Computed values

DFT-r2SCAN gives Sr2Pt3O8 (0001) in R-3m (terminated by Sr over 3 O, from the bulk band edges) an electron affinity of 1.1 eV. DFT-r2SCAN gives Ba3Ga3Si (001) in Imm2 (terminated by Ba over Ga) a surface energy γ̄ (mean of top and bottom surfaces) of 0.27 J m⁻² and a half the trace of the mean surface stress tensor (tensile positive) of 0.7 N/m.